DFT results

compound; space group; case; method; remark; result
interstitial Ca in amorphous Zr2Al2O7; -; charge +2 e, most stable site in each amorphous cell, cell-averaged; r2SCAN meta-GGA; a learned potential made the glass; "q_Bader(Ca) 1.58 e; net magnetic moment (spin) 0.0 μ_B"
tantalum diboride; P6/mmm, no. 191; calcium diffusion via vacancies, substitutional on the Ta site, paired with V_Ta; r2SCAN meta-GGA; -; "QB(Ca, TS) from Bader charge analysis 1.16 e; local magnetic moment on Ca in the transition state 0 μ_B; saddle-point relaxation volume 8.7 Å³; shortest Ca–B separation in the transition-state geometry 2.45 Å; shortest Ca–Ta separation in the transition-state geometry 3.07 Å"